Simulation summary

r2SCAN-D4//PBE0-D3(BJ) run on gas-phase reaction Ta(NMe2)5 + NH3 → Ta(NH2)(NMe2)4 + HNMe2 (remark: not checked against measurements) finished: reaction enthalpy ΔHr at T = 298 K = -4.4 kJ mol⁻¹